DFT results

1. gaseous TiOCl2⁺, doublet, cation of: dichlorooxotitanium: ωB97X-D3(BJ) net Hirshfeld charge on the Ti atom 0.97 e, net Hirshfeld charge on the O atom -0.23 e, Hirshfeld net atomic charge on each chlorine 0.13 e, Hirshfeld spin density on Ti 0.00, Hirshfeld spin density on O 0.00, Hirshfeld ρ_s per Cl atom 0.50
2. gaseous TiO(OH), name: hydroxooxotitanium: ωB97X-D3(BJ) net Hirshfeld charge on the Ti atom 0.77 e, Hirshfeld charge of the lone O atom attached to the central Ti atom -0.49 e, Hirshfeld charge on the OH ligand -0.28 e, Hirshfeld spin density on Ti 1.02, Hirshfeld spin density on the terminal O of the central Ti atom -0.04, spin population (Hirshfeld) of the hydroxido ligand 0.01
3. gaseous Ti(OiPr)⁺, triplet, cation of: isopropoxotitanium: ωB97X-D3(BJ) net Hirshfeld charge on the Ti atom 0.98 e, net Hirshfeld charge on the OiPr ligand 0.02 e, Hirshfeld spin density on Ti 2.00, net spin on the OCH(CH₃)₂ ligand by Hirshfeld partitioning 0.00
4. gaseous Ti(CH2SiMe3)Cl3⁺, doublet, cation of: trichloro(trimethylsilylmethyl)titanium: ωB97X-D3(BJ) (remark: the ion is at best metastable) net Hirshfeld charge on the Ti atom 0.49 e, Hirshfeld charge on the trimethylsilylmethyl ligand 0.60 e, Hirshfeld net atomic charge on each chlorine -0.03 e, Hirshfeld spin density on Ti 0.20, Hirshfeld spin population on the trimethylsilylmethyl ligand 0.79, Hirshfeld ρ_s per Cl atom 0.00
5. gaseous Ti(NH2)2(NMe2)⁻, singlet, anion of: diamido(dimethylamido)titanium: ωB97X-D3(BJ) (remark: a ground state's spin is unsure; the ion is at best metastable) net Hirshfeld charge on the Ti atom 0.10 e, net charge of each amido ligand from Hirshfeld population analysis -0.35 e, partial charge of the N(CH₃)₂ ligand by Hirshfeld partitioning -0.41 e
6. gaseous Ti(NMe2)(OH), name: (dimethylamido)(hydroxo)titanium: ωB97X-D3(BJ) net Hirshfeld charge on the Ti atom 0.42 e, partial charge of the N(CH₃)₂ ligand by Hirshfeld partitioning -0.17 e, Hirshfeld charge on the OH ligand -0.25 e, Hirshfeld spin density on Ti 1.91, Hirshfeld spin on the dimethylamide ligand 0.06, spin population (Hirshfeld) of the hydroxido ligand 0.02
7. gaseous Ti(OtBu), name: (tert-butoxo)titanium: ωB97X-D3(BJ) (remark: a ground state's spin is unsure) net Hirshfeld charge on the Ti atom 0.15 e, Hirshfeld charge of the tert-butoxy group -0.15 e, Hirshfeld spin density on Ti 1.01, Hirshfeld spin density on the OtBu ligand -0.01
8. gaseous TiBr3⁻, triplet, anion of: titanium tribromide: ωB97X-D3(BJ) net Hirshfeld charge on the Ti atom 0.13 e, lowest Br Hirshfeld atomic charge -0.39 e, max. Hirshfeld charge on one Br atom -0.36 e, Hirshfeld spin density on Ti 1.88, lowest spin population on an individual bromine atom from Hirshfeld analysis 0.02, highest Hirshfeld atomic spin density on any Br atom 0.05